r²SCAN run on RuO2 [P42/mnm], C trapped at a vacancy of O, C next to 3 Ru (remark: run without spin, though r2SCAN would give the crystal moments; rough, from a coarse k-mesh) finished: relaxation volume = 1.3 Å³
HSE run on quartz (SiO2) [P3221], F_i–S_O, charge-state-specific ground-state geometry (remark: not checked against measurements) finished: relaxation volume (charge -1, Fermi level at the valence band top) = 42.1 Å³, relaxation volume (charge -1, Fermi level at the conduction band bottom) = 25.3 Å³, slope of the formation energy with tensile biaxial strain in the (001) plane (charge -1, Fermi level at the valence band top) = -161 meV/%, slope of the formation energy with tensile strain under uniaxial stress along [100] (charge -1, Fermi level at the valence band top, minimum over orientations) = -106 meV/%, slope of the formation energy with tensile strain under uniaxial stress along [100] (charge -1, Fermi level at the valence band top, maximum over orientations) = -46 meV/%
r²SCAN run on α-Al2O3 [R-3c], O_i–Y_Al, charge-state-specific ground-state geometry (remark: not checked against measurements) finished: relaxation volume (charge +1, Fermi level at the valence band top) = 22.1 Å³, relaxation volume (charge +1, Fermi level at the conduction band bottom) = 30.0 Å³
r²SCAN run on gallium arsenide (GaAs), point defect Ir_Ga, charge-state-specific ground-state geometry (remark: the spin is unsure) finished: relaxation volume (charge -1, Fermi level at the valence band top) = -0.6 Å³, relaxation volume (charge -1, Fermi level at the conduction band bottom) = -18.3 Å³, slope of the formation energy with tensile biaxial strain in the (001) plane (charge -1, Fermi level at the valence band top) = 3 meV/%, slope of the formation energy with tensile strain under uniaxial stress along [110] (charge -1, Fermi level at the valence band top) = 2 meV/%